## ordered NbW0.5Mo0.5 (#10), (100) plane strained biaxially by -3.6%
PBE results
electronic DOS in a window of about ±0.2 eV centered on the Fermi energy: 0.576 states/eV per atom
⟨v_F⟩: 6.836 10⁵ m/s

## Ru5Ni3Ag2 (#65)
PBE results
electronic DOS in a window of about ±0.2 eV centered on the Fermi energy: 1.349 states/eV per atom

## LaYSb2 (#123)
PBEsol results
electronic DOS in a window of about ±0.2 eV centered on the Fermi energy: 0.139 states/eV per atom

## TiMoVN3 (Imm2), at 9 GPa
WC results
electronic DOS in a window of about ±0.2 eV centered on the Fermi energy: 0.611 states/eV per atom

## Si3C (R3m), -1% uniaxial strain along [0001]
LDA (VWN) results
electronic DOS in a window of about ±0.2 eV centered on the Fermi energy: 0.218 states/eV per atom
⟨v_F⟩: 7.857 10⁵ m/s

## titanium monosilicide (TiSi) (#65)
PBE results
electronic DOS in a window of about ±0.2 eV centered on the Fermi energy: 0.539 states/eV per atom
⟨v_F⟩: 4.429 10⁵ m/s

## AgCu2Sn (F-43m)
PBEsol results
electronic DOS in a window of about ±0.2 eV centered on the Fermi energy: 0.224 states/eV per atom
⟨v_F⟩: 11.90 10⁵ m/s

## L10 FeNi (P4/mmm)
vdW-DF-cx results
electronic DOS in a window of about ±0.2 eV centered on the Fermi energy: 0.630 states/eV per atom
⟨v_F⟩: 4.587 10⁵ m/s
electron spin polarization in an energy window around E_F: -30.51 %
largest single-site spin moment (m_max): 2.554 Bohr magnetons
E − E(CsCl-type): -155.6 meV atom⁻¹
experiment: Fe0.5Ni0.5 (alloy, Fm-3m): ordered moment = 2.6 μB (for Fe, neutron diffraction and magnetometry)

## beta-nickel monoaluminide
PBEsol results
electronic DOS in a window of about ±0.2 eV centered on the Fermi energy: 0.413 states/eV per atom
⟨v_F⟩: 7.027 10⁵ m/s

## SiPt (#119), with the lattice vectors of SiSn
LDA results
electronic DOS in a window of about ±0.2 eV centered on the Fermi energy: 0.624 states/eV per atom
⟨v_F⟩: 6.198 10⁵ m/s

## Li4ReO4 (#87)
PBEsol results
electronic DOS in a window of about ±0.2 eV centered on the Fermi energy: 0.184 states/eV per atom
electron spin polarization in an energy window around E_F: 10.14 %
largest single-site spin moment (m_max): 0.052 Bohr magnetons

## Si2CSn (#25)
PBE results
electronic DOS in a window of about ±0.2 eV centered on the Fermi energy: 0.260 states/eV per atom
⟨v_F⟩: 8.293 10⁵ m/s

## ordered In0.5GaAl0.5Se3 (#146)
RPBE results
remark: doubtful
electronic DOS in a window of about ±0.2 eV centered on the Fermi energy: 0.011 states/eV per atom

## beta-gallium
PBEsol results
electronic DOS in a window of about ±0.2 eV centered on the Fermi energy: 0.349 states/eV per atom
relative energy E_rel (reference: I-43d structure): 3.45 meV atom⁻¹

## Hg2AsF (P-6m2), -1.5% biaxial strain in the (0001) plane
PBE results
electronic DOS in a window of about ±0.2 eV centered on the Fermi energy: 0.265 states/eV per atom
⟨v_F⟩: 6.129 10⁵ m/s
⟨σ_∥⟩ (tension positive): -1.645 GPa

## BaCdSn2 (#38)
LAK results
electronic DOS in a window of about ±0.2 eV centered on the Fermi energy: 0.400 states/eV per atom
⟨v_F⟩: 6.497 10⁵ m/s